Calculated properties

When Bi31RuO48 in R3 is calculated with DFT-HSE06, the theoretical Eg (direct) is 2.10 eV and the theoretical band-gap energy (incl. SOC) is 2.02 eV.

We ran DFT-HSE06 on KBaSiTe3 in C2/m, #12 and found that its theoretical Eg (direct) is 2.71 eV and its theoretical band-gap energy (incl. SOC) is 2.59 eV.